gas-phase reaction SiMe2(NMe2)2 + HF → SiMeF(NMe2)2 + CH4; ωB97M-V//PBE0-D3(BJ); reaction enthalpy at 298 K: -165.2 kJ/mol; Gibbs energy of reaction at 298 K and 1 bar: -166 kJ/mol; Gibbs energy of reaction at 500 K and 1 bar: -166 kJ/mol; Gibbs energy of reaction at 700 K and 1 bar: -165 kJ/mol
gas-phase reaction between SiH3Cl and atomic H yielding SiH3 and HCl by abstraction; ωB97M-V//ωB97X-D3(BJ); reaction enthalpy at 298 K: 30.4 kJ/mol; Gibbs energy of reaction at 100 °C and 1 bar: 16.1 kJ/mol; Gibbs energy of reaction at 200 °C and 1 bar: 12.4 kJ/mol; Gibbs energy of reaction at 300 °C and 1 bar: 8.9 kJ/mol; Gibbs energy of reaction at 400 °C and 1 bar: 5.6 kJ/mol
gas-phase reaction PdCp(allyl) + NH3 → Pd(allyl)(NH2) + CpH; ωB97M(2)//PBE0-D3(BJ) (remark: not checked against measurements); reaction enthalpy at 298 K: 147.4 kJ/mol
gas-phase reaction SiI3OCH(CH2N(CH3)2)(CH3) → SiI3OCH(CH2NCH3)(CH3) + CH3; rev-vdW-DF2//PBE0-D3(BJ) (remark: not checked against measurements; a species has a lower, rearranged form); reaction enthalpy at 298 K: 278.7 kJ/mol
gas-phase reaction BiH2(NEt2) → BiH2(NHEt) + C2H4; ωB97M(2)//PBE0-D3(BJ) (remark: not checked against measurements); reaction enthalpy at 298 K: 75.0 kJ/mol
gas-phase reaction Al(CH3CH(CH2)CH3)2(iPr-amd) → Al(CH3CH(CH2)CH3)2 + iPr-amd, iPr-amd: N,N'-diisopropylacetamidinate; RPBE//PBE0-D3(BJ) (remark: not checked against measurements); reaction enthalpy at 298 K: 405.0 kJ/mol
gas-phase reaction B(NEt2)3 + NH3 → B(NH2)(NEt2)2 + HNEt2; ωB97M(2)//PBE0-D3(BJ) (remark: not checked against measurements); reaction enthalpy at 298 K: -0.9 kJ/mol
reaction of SiH2Cl2 with N2H4 to form SiH2ClNHNH2 and HCl in the gas phase; ωB97M-V//ωB97X-D3(BJ); reaction enthalpy at 298 K: 25.6 kJ/mol; Gibbs energy of reaction at 100 °C and 1 bar: 28.6 kJ/mol; Gibbs energy of reaction at 200 °C and 1 bar: 29.3 kJ/mol; Gibbs energy of reaction at 300 °C and 1 bar: 29.9 kJ/mol; Gibbs energy of reaction at 400 °C and 1 bar: 30.3 kJ/mol
gas-phase reaction between SiH4 and atomic Cl yielding SiH3 and HCl by abstraction; ωB97M-V//ωB97X-D3(BJ); reaction enthalpy at 298 K: -44.2 kJ/mol; Gibbs energy of reaction at 100 °C and 1 bar: -56.9 kJ/mol; Gibbs energy of reaction at 200 °C and 1 bar: -60.4 kJ/mol; Gibbs energy of reaction at 300 °C and 1 bar: -63.9 kJ/mol; Gibbs energy of reaction at 400 °C and 1 bar: -67.3 kJ/mol
gas-phase silyl group transfer between RuOF4 and Si2H6 producing RuO(SiH3)F3 and SiH3F; PBE0-D3(BJ)//ωB97X-D3(BJ) (remark: not checked against measurements; a species has a lower, rearranged form); reaction enthalpy at 298 K: -215.8 kJ/mol
gas-phase reaction La(OiPr)3 → LaH(OiPr)2 + Me2CO; CCSD(T)//PBE0-D3(BJ) (remark: not checked against measurements); reaction enthalpy at 298 K: 233.3 kJ/mol
the gas-phase ligand exchange NbI5 + AlH3 → NbHI4 + AlH2I; r²SCAN-D4//ωB97X-D3(BJ) (remark: not checked against measurements); reaction enthalpy at 298 K: -69.3 kJ/mol
gas-phase reaction SbBr3 + HF → SbFBr2 + HBr; ωB97M(2)//PBE0-D3(BJ) (remark: not checked against measurements); reaction enthalpy at 298 K: 25.3 kJ/mol
the gas-phase reaction Ga(OEt)3 + H2S → Ga(OEt)2(SH) + EtOH; CCSD(T)//PBE0-D3(BJ) (remark: not checked against measurements); reaction enthalpy at 298 K: -29.8 kJ/mol
the gas-phase reaction ZnCl(OiPr) → ZnHCl + Me2CO; CCSD(T)//PBE0-D3(BJ) (remark: not checked against measurements); reaction enthalpy at 298 K: 82.5 kJ/mol
gas-phase reaction Al(CH3)2Cp → Al(CH2)Cp + CH4; RPBE//PBE0-D3(BJ) (remark: not checked against measurements); reaction enthalpy at 298 K: 190.4 kJ/mol
gas-phase reaction MoH2Cp2 + Si(NH2)4 → MoH(NH2)Cp2 + SiH(NH2)3, second reactant: a molecular model of an amino group; surface modeled: silicon nitride; PW6B95-D3(BJ)//ωB97X-D3(BJ) (remark: not checked against measurements); reaction enthalpy at 298 K: 134.2 kJ/mol
gas-phase reaction Al(EtCp)Cl2 → AlCl2 + EtCp; rev-vdW-DF2//PBE0-D3(BJ) (remark: not checked against measurements); reaction enthalpy at 298 K: 302.0 kJ/mol
gas-phase reaction BH2N(C(CH3)(NCH3))(CH3) → BH2N(C(CH3)(N))(CH3) + CH3; ωB97M-V//PBE0-D3(BJ) (remark: not checked against measurements); reaction enthalpy at 298 K: 316.7 kJ/mol
the gas-phase ligand exchange Si(CH3)3(N(CH3)2) + SiH2Cl2 → SiCl(CH3)3 + SiH2ClN(CH3)2; PW6B95-D3(BJ)//ωB97X-D3(BJ) (remark: not checked against measurements); reaction enthalpy at 298 K: -36.5 kJ/mol
gas-phase reaction Co(MeCp)2 + NH3 → Co(MeCp)(NH2) + MeCpH; ωB97M(2)//PBE0-D3(BJ) (remark: not checked against measurements; far from the other functionals; a ground state's spin is unsure); reaction enthalpy at 298 K: 261.2 kJ/mol
gas-phase reaction SiI3N(CH3)2 → SiI3NCH3 + CH3; RPBE//PBE0-D3(BJ) (remark: not checked against measurements; a structure keeps a stray imaginary mode); reaction enthalpy at 298 K: 293.5 kJ/mol
formation of TaF4 and CH3F from TaF5 and CH3 via gas-phase abstraction; CCSD(T)//ωB97X-D3(BJ) (remark: the same calculation in ωB97M-V missed its lab check on transition metals' reaction enthalpies; strong spin-orbit coupling is left out); reaction enthalpy at 298 K: 124.9 kJ/mol
gas-phase reaction Al(iPr-amd)(CH3)2 → Al(CH3)3 + CH3CH(CH3)NCNCH(CH3)CH3, iPr-amd: N,N'-diisopropylacetamidinate; PBE0-D3(BJ) (remark: not checked against measurements); reaction enthalpy at 298 K: 273.1 kJ/mol; reaction entropy at 298 K and 1 bar: 209 J/(mol K)